First-principles data

With DFT-r2SCAN, we obtain for Cu3TaO4 (C2/c) a density of 7.02 g/cm^3, an E_compound − E_competing phases of 127 meV atom⁻¹ and a cohesive energy of the solid of 5.39 eV atom⁻¹.
With r2SCAN+rVV10, we obtain for WBi (P63/m) a ΔEf of 0.6 eV atom⁻¹.
With DFT-HSE06, we obtain for TeO3 (R-3c) a calculated smallest direct gap of 2.95 eV.
With r2SCAN+rVV10, we obtain for orthorhombic InSc3Se4 (Pmm2) a total magnetic moment per atom of 0.0 μ_B/atom.
With DFT-r2SCAN, we obtain for cubic BiNTi3 (Pm-3m) an average volume per atom of 15 Å3/atom.
With DFT-r2SCAN, we obtain for monoclinic Hf3N5Ti (C2/m) a ΔEf of -1.8 eV atom⁻¹.
With r2SCAN+rVV10, we obtain for triclinic P2PtSY2 (P1) (remark: the magnetic order is undecided) a max. atomic moment of 0.05 μ_B, a spontaneous magnetization of 0.01 T and an absolute spin polarisation at the Fermi level of 36 %.
With DFT-HSE06, we obtain for β-Al2TiO5 (Cmcm) a calculated electronic band gap of 4.8 eV.
Calculations on Ru3Ge (P21) with DFT-r2SCAN yield a ΔEf of -0.1 eV atom⁻¹.
Calculations on hexagonal Ge2MoN4 (P63/mmc) with DFT-r2SCAN yield a density of 6.15 g/cm^3, an E_compound − E_competing phases of -51 meV atom⁻¹ and a cohesive energy of the solid of 5.00 eV atom⁻¹.
With r2SCAN+U, we obtain for CuMgNiO4 (P-1) an average volume per atom of 10 Å3/atom.
Calculations on monoclinic Co2RuSb4 (C2/m) with r2SCAN+rVV10 yield a total magnetic moment per atom of 0.0 μ_B/atom.
With DFT-r2SCAN, we obtain for Cu7MgRh6O14 (R-3) a ΔEf of -1.0 eV atom⁻¹.
Calculations on monoclinic AuGeO5Sc (Cm) with DFT-r2SCAN yield a density of 6.23 g/cm^3, an E_compound − E_competing phases of 89 meV atom⁻¹ and a cohesive energy of the solid of 5.05 eV atom⁻¹.
Calculations on trigonal BeORu2 (P3m1) with DFT-r2SCAN yield a density of 9.02 g/cm^3, a cohesive energy of the solid of 6.14 eV atom⁻¹ and a density of states at the Fermi energy of 0.399 per eV per atom.
Calculations on hexagonal B3NO3 (P63/mmc) with DFT-r2SCAN yield a total magnetic moment per atom of 0.0 μ_B/atom.
Calculations on cubic ordered Sc0.5In0.5N (Fd-3m) with DFT-r2SCAN yield a density of 6.49 g/cm^3, an E_compound − E_competing phases of 119 meV atom⁻¹ and a cohesive energy of the solid of 5.02 eV atom⁻¹.
Calculations on AgZn2InSe4 (I-4) (light: sun, lifetime: 1, gap: HSE06, bands: hse06) with AMSET (on HSE06's bands) yield an electron drift mobility in the PV cell of 536.1 cm²/Vs and a hole drift mobility in the PV cell of 47.0 cm²/Vs.
With DFT-r2SCAN, we obtain for LiAlB4C4 (P63mc) a K0 of 162 GPa.
With r2SCAN+U, we obtain for tetragonal Cr2NbO6 (P42/mnm) a density of 5.21 g/cm^3, an E_compound − E_competing phases of 23 meV atom⁻¹ and a density of states at the Fermi energy of 0.21 per eV per atom.
With r2SCAN+rVV10, we obtain for a (102) slab of tetragonal BeHgTe2 (I-42d) a surface formation energy of 0.4 J m-2.
Calculations on tetragonal Bi2CaGe (I-42d) with r2SCAN+rVV10 yield a density of 6.62 g/cm^3, an E_compound − E_competing phases of 310 meV atom⁻¹, a cohesive energy of the solid of 3.01 eV atom⁻¹ and a density of states at the Fermi energy of 0.15 per eV per atom.
With DFT-r2SCAN, we obtain for trigonal Ge3ScZn2 (P3m1) a total magnetic moment per atom of 0.0 μ_B/atom.
With the RPA on the bulk modulus (on r2SCAN's orbitals), we obtain for tetragonal B2In3Ir12Ta (P-4m2) a RPA bulk modulus of 273 GPa.
With DFT-r2SCAN, we obtain for Ta3Mo2C4 (P-3m1) a shear modulus G of 142 GPa and a Young's modulus of 369 GPa.
Calculations on tetragonal Ba2O4V (I4/mmm) with r2SCAN+U yield a ΔEf of -2.9 eV atom⁻¹.
With DFT-r2SCAN, we obtain for the (010) surface of LiBe4In4Al5Si6N20 (Pc) a surface formation energy of 1.7 J m-2.
With DFT-PBEsol, we obtain for a (20-25) slab of rhombohedral GeLa2Rh3 (R-3m) a surface formation energy of 1.4 J m-2.
Calculations on trigonal Mg2O (P-3m1) with DFT-r2SCAN yield a ΔEf of -1.7 eV atom⁻¹.
With DFT-r2SCAN, we obtain for orthorhombic Ba2HIrO3 (Immm) a max. atomic moment of 0.20 μ_B, a spontaneous magnetization of 0.00 T, an absolute spin polarisation at the Fermi level of 0.00 % and an energy change from FM to the most stable non-FM ordering of -6 meV per magnetic atom.
With r2SCAN+U, we obtain for rhombohedral Al2LiMo3O8 (R-3m) a total magnetic moment per atom of 0.0 μ_B/atom.
With DFT-r2SCAN, we obtain for monoclinic Al5N4 (Cm) an average volume per atom of 11 Å3/atom.